Computed values

KMgRbSe4Zn2 [Cm, #8] by HSE06 (remark: doubtful: it includes the strain energy of another functional's geometry) -> E_mix (ref. Rb2MgZn2Se4 and K2MgZn2Se4, both C2/m) 1.284 meV atom⁻¹